Calculated properties

| Compound | Space group | Case | Method | Remark | Total magnetic moment per cell [μB] | max. atomic spin moment m_s [μB] |
|---|---|---|---|---|---|---|
| Ga2GeO5 | No. 58 | Cd_Ga (6-fold site), sublattice concentration 1/8 | DFT (LDA) | doubtful | 0.500 | 0.120 |
| ilmenite CdSnO3 | No. 148 | Cu_Sn, sublattice concentration 1/8 | mBEEF | - | 1 | 0.575 |
| Au3TaSe4 | No. 215 | neutral Se_Au, 32-atom simulation cell | hybrid DFT (HSE06) | - | 1 | 0.353 |
| wurtzite ZnS | P63mc | V substituting for Zn, 1 in 24 | DFT (LDA) | - | 3 | 2.655 |